First-principles data

Within ωB97M-V//ωB97X-D3(BJ), the gas-phase ion-pair formation e⁻ + BMe(NMe2)2 → B(NMe2)2⁺ + CH3⁻ + e⁻ (remark: not checked against measurements) is found to have a thermochemical reaction threshold ΔE(0 K) of 9.13 eV.

Within PBEsol, beta-LiAl (space group Fd-3m) (remark: not checked against measurements) is found to have a product of bulk resistivity and electron mean free path, ρ₀λ, for constant mean free path of 30.8 ×10⁻¹⁶ Ω m².

the gas-phase dissociation GaH2(NMe3) → GaH2 + NMe3 was studied in ωB97M-V//ωB97X-D3(BJ) (remark: not checked against measurements), where its bond dissociation energy at 0 K equals 0.89 eV.

The etch step *NH2 + *NH → *N + NH3(g) (NH3 forming from NH2 and a neighbouring NH; once the site has reacted with 3 HF) on bare AlN(10-10) (0.93 nm² cell) was studied in ωB97M-V//r2SCAN+rVV10 (remark: not checked against measurements; the initial surface may have a lower form), where its kinetic barrier equals 3.28 eV and its reverse barrier from the adsorbed products equals 0.47 eV.

The reaction BH2* + H* → BH* + H2(g) (elimination from an adsorbed fragment; the group's H leaves with the other site's H) at two neighbouring rebonded atoms at a step's foot (Si-BH2 and Si-H) on otherwise H-covered Si(001)-2×1 with rebonded SB steps (4.73 nm² cell) was studied in RPBE//r2SCAN+rVV10 (remark: not checked against measurements; the initial surface has a lower form; the surface rearranged as it relaxed), where its reaction energy to the separated products at the best site found equals 0.70 eV.

Within HSE06 + transition-state theory with a kT/h prefactor, V_O near the SiO2/Si0.75Ge0.25(001) interface, Si0.75Ge0.25 strained to Si (5.7 Å into the amorphous SiO2 from interface 1, total charge 0, reaction: Si-Si + H2O → Si-OH + H-Si) (remark: one path at one site in one model; not checked against measurements) is found to have a common logarithm of the forward rate coefficient in s⁻¹, with zero-point correction, at 125 °C of -3.4, a common logarithm of the forward rate coefficient in s⁻¹, with zero-point correction, at 400 °C of 3.5, a log10(k_rev/s⁻¹) with zero-point energy correction at 125 °C of -26.4 and a log10(k_rev/s⁻¹) with zero-point energy correction at 400 °C of -10.1.

Within r2SCAN+rVV10//rev-vdW-DF2, solid Hf(BH4)4 (molecular crystal, space group P-43m, 1 formula unit per primitive cell, hypothetical packing copied from the Zr analogue) (remark: the same calculation in rev-vdW-DF2 missed its lab check on differences between like compounds; the crystal has an imaginary mode) is found to have a static sublimation energy without vibrational contributions of 54.3 kJ/mol and a ΔH_sub(298 K) of 50.1 kJ/mol.

Within r2SCAN + SOC + Boltzmann transport, theta-TaN (space group P-6m2) (remark: the same calculation in r2SCAN missed its lab check) is found to have an a-axis phonon-limited resistivity at 295 K of 39.4 μΩ-cm, a phonon-limited electrical resistivity along c at 295 K of 37.7 μΩ-cm and an orientationally averaged phonon-limited resistivity at 295 K of 38.8 μΩ-cm.

Fe incorporated on the Al sublattice in khatyrkite (CuAl2) was studied in r2SCAN (remark: not checked against measurements), where its relaxation volume equals -4.2 Å^3, its local magnetic moment on the solute atom equals 2.9 μ_B, its change in total magnetic moment due to the defect equals 3.0 μ_B, its strain derivative of the formation energy under tensile biaxial strain in the (001) plane equals 7 meV/% and its strain coefficient of the formation energy for uniaxial stress along [100], tension positive equals 2 meV/%.

Within r2SCAN+rVV10//rev-vdW-DF2, scission of chemisorbed Ta(CO) into adsorbed Ta and adsorbed CO on Si-terminated TaSi2(10-12) (remark: this method puts whole depositions too far uphill; the surface itself rearranges) is found to have a reaction energy for separately adsorbed reactants and products of 1.05 eV.

the reaction HCO* → CH* + O* on Co(0001) was studied in r2SCAN+rVV10//rev-vdW-DF2 (remark: not checked against measurements), where its reaction energy for separately adsorbed reactants and products equals -0.61 eV.

Within CCSD(T)//ωB97X-D3(BJ), cleavage of the TiBr–Cl bond in gas-phase TiClBr (remark: not checked against measurements) is found to have a bond dissociation energy at 0 K of 5.15 eV.

the gas-phase dissociation WCl5(SMe2) → WCl4(SMe2) + Cl was studied in B2GP-PLYP-D3(BJ)//ωB97X-D3(BJ) (remark: not checked against measurements), where its bond dissociation energy at 0 K equals 2.75 eV.

Within a collision-limit estimate on PBE0-D3(BJ), the gas-phase reaction MoCl4(NH2) → MoCl4 + NH2 (remark: not checked against measurements) is found to have a log10 of an upper bound on the high-pressure rate constant in s⁻¹ at 200 °C of -4.8, a log10 of an upper bound on the high-pressure rate constant in s⁻¹ at 300 °C of -0.8 and a log10 of an upper bound on the high-pressure rate constant in s⁻¹ at 400 °C of 1.9.

Mo(NMe2)4 adsorbed on amorphous HfO2 with 6.7 OH per nm² (molecularly adsorbed at 0.84 per nm²) was studied in r2SCAN+rVV10 (remark: a lower magnetic state wasn't used; one small patch, and a learned potential made the glass; at best metastable, as a reacted form is lower in r2SCAN+rVV10), where its minimum N-Hf distance between adsorbate N and surface Hf equals 2.38 Å, its minimum Mo-O distance between adsorbate Mo and surface O equals 2.19 Å, its shortest O-H···N hydrogen bond length, from surface H to acceptor N equals 1.62 Å, its largest-magnitude change in Mo-N bond length on adsorption (signed) equals 0.284 Å and its largest-magnitude change in C-N bond length on adsorption (signed) equals 0.023 Å.

gas-phase elimination of an atomic hydrogen anion from MnH2⁻ to leave MnH was studied in ωB97M-V//ωB97X-D3(BJ) (remark: not checked against measurements; a ground state's spin is unsure), where its E_diss at 0 K equals 2.84 eV.

the gas-phase reaction InCpCl2 → InCl2 + Cp was studied in a collision-limit estimate on r2SCAN-D4//PBE0-D3(BJ) (remark: not checked against measurements), where its log10 of an upper bound on the high-pressure rate constant in s⁻¹ at 200 °C equals -2.6, its log10 of an upper bound on the high-pressure rate constant in s⁻¹ at 300 °C equals 1.3 and its log10 of an upper bound on the high-pressure rate constant in s⁻¹ at 400 °C equals 4.0.

the gas-phase reaction InCl3(NH3) → InCl3 + NH3 was studied in PBE0-D3(BJ) (remark: this method missed its lab check), where its bond dissociation enthalpy (BDE) at 298 K equals 119.3 kJ/mol and its ΔS_rxn at 298 K and 1 bar equals 132 J/(mol K).

native-oxide Si-H bond rupture by HF in aqueous media (Si(OSiH3)3-H cluster model of the oxide on silicon) (3 additional explicit H₂O, etchant at 1 mol L⁻¹, associative reaction path) was studied in LC-ωPBE-D3(BJ)/SMD//B3LYP-D4 (remark: this method missed its lab check), where its free energy of the pre-reaction complex with respect to the isolated reactants at 25 °C equals 36.3 kJ/mol, its Gibbs free energy difference ΔG at 25 °C of transition state 1 (Si-F formation accompanied by H transfer) with respect to the sum of the isolated reactants equals 62.7 kJ/mol, its ΔG of the adduct intermediate with respect to the separate reactants at 25 °C equals 56.3 kJ/mol, its free energy of the second transition state (Si–H bond breaking with 2 hydrogen transfers) with respect to the isolated reactants at 25 °C equals 85.3 kJ/mol and its ΔGPC relative to isolated reactants (T = 25 °C) equals -63.9 kJ/mol.

Within PBE0-D3(BJ) on r2SCAN+rVV10 geometries, the reaction Si-H + NH3 → Si-NH2 + H2 of one molecule with one Si-H bond in amorphous hydrogenated silicon carbonitride (a-SiCN:H) containing 39 at.% hydrogen (Si36N22C28H54 model) (at one 1.49 Å bond picked for a low product, with the attacked Si bonded to 1 H, 2 N and 1 C, and the leaving H to 1 Si) (remark: not checked against measurements; the glass is a bond-switching model) is found to have a reactant complex energy with respect to the isolated molecule and the empty glass of -0.30 eV.

N solute at the Ir(111)∥bcc-Ta(110) CSL interface (most favorable interstitial site, one solute per 0.77 nm² of interface, 6:5 coincidence of surface cells, twist angle 19.5°, in-plane strains of 0.8% and -1.3% in Ta) was studied in r2SCAN (remark: not checked against measurements; an idealized interface, with no sites tried inside the Ta), where its energy change on moving the solute from an interstitial site in bulk Ir to the segregation site equals -4.91 eV.

amorphous indium zinc oxide (2:1 In:Zn) with one O replaced by N (O site, original bond lengths 1.90 Å (Zn), 2.05 Å (In), 2.08 Å (In)) was studied in HSE06 (relaxed in HSE06) (remark: a learned potential made the glass; not checked against measurements, and a related check on crystals missed; the RPA puts such levels lower in energy; one site in one model; includes a lasting rearrangement of the glass), where its trap depth Ec − Et (-/+) equals 0.41 eV.

the SiBr2I2(a) → SiBrI2(a) + Br(a) step on the C49-TiSi2(021) slab terminated by Si (bulk cell with a < c < b) was studied in harmonic transition-state theory on rev-vdW-DF2 (remark: this method missed its lab check on barriers; the path may rise further; only an estimate, as no saddle converged), where its log10 kf(200 °C) in s⁻¹ equals 13.0, its log10 kf(300 °C) in s⁻¹ equals 13.1, its log10 kf(400 °C) in s⁻¹ equals 13.1 and its log10 of the probability of reaction per surface impingement from the gas at 300 °C equals -0.3.

The Zr vacancy in Al1 Zr3 (space group Pm-3m) was studied in RPBE + dilute-defect thermodynamics (remark: not checked against measurements), where its low-temperature effective formation energy at exact stoichiometry equals 1.94 eV.

the gas-phase dissociation LaCl2⁻ → LaCl + Cl⁻ was studied in ωB97M-V//ωB97X-D3(BJ) (remark: not checked against measurements; a ground state's spin is unsure; spin-contaminated), where its E_diss at 0 K equals 2.88 eV.

an isolated system of one neutral xenon atom and one neutral tungsten atom (zero of energy at infinitely separated atoms, lowest electronic state obtained) was studied in scalar-relativistic MP2 (remark: not checked against measurements), where its energy relative to the separated atoms at R = 0.6 Å equals 2330.5 eV, its energy relative to the separated atoms at R = 0.7 Å equals 1339.2 eV, its energy relative to the separated atoms at R = 0.8 Å equals 796.3 eV, its energy relative to the separated atoms at R = 0.9 Å equals 496.3 eV, its energy relative to the separated atoms at R = 1 Å equals 319.6 eV and its energy relative to the separated atoms at R = 1.1 Å equals 209.4 eV.

Within ωB97M-V//ωB97X-D3(BJ), gaseous WCl5(OH2)⁺ (cation of: aquapentachlorotungsten) (remark: a structure keeps a stray imaginary mode) is found to have a GS spin multiplicity of 1.

Within ωB97M-V/SMD//B3LYP-D4 with no outer waters, the aqueous equilibrium [Ru(C3H4N2)(H2O)5]³⁺ + C3H4N2 ⇌ [Ru(C3H4N2)2(H2O)4]³⁺ + H2O (ligand, in any protonation state: pyrazole) (remark: this method missed its lab check; the method's mean absolute error on like measurements is 8.1 log units) is found to have a base-10 logarithm of the binding constant K at 25 °C of 7.8 and a ΔG° of reaction at 25 °C of -44.3 kJ/mol.

Within LAK on r2SCAN geometries, a Zn atom (bonded to 5 O; to 4 O without the defect; 2.38 Å from the defect) at interstitial H (charge -1; as a hydroxyl; nearest metals Zn at 2.4 Å, Zn at 2.4 Å, Zn at 2.6 Å, Ga at 2.7 Å and Ga at 2.8 Å) in amorphous multicomponent oxide with In, Ga and Zn cations in a mole ratio of 1:3:6 (remark: such values missed their lab check; a learned potential made the glass; metals trap two of the electrons, and in HSE06 such forms are almost never as stable as charge +1; includes a lasting rearrangement of the glass) is found to have a ⁶⁷Zn quadrupolar coupling constant C_Q of -10.7 MHz.

Within RPBE//rev-vdW-DF2, the dissociation of adsorbed Ru(CH3) into adsorbed Ru(CH2) and H on Ru(0001) is found to have an activation energy (Ea) relative to the adsorbed reactant state of 0.80 eV.

A Zn interstitial in zinc blende BP (atoms exchanged with reservoirs of the pure elements) was studied in rev-vdW-DF2 with HSE06 band edges (remark: a lower state may be missing; not checked against measurements), where its midgap formation energy equals 6.36 eV and its most stable charge state with the Fermi level at midgap equals 2 e.

Within ωB97M-V//ωB97X-D3(BJ), gaseous CrCp2 (name: bis(cyclopentadienyl)chromium) is found to have a positive-ion energy change on relaxing from the neutral's geometry of -0.12 eV.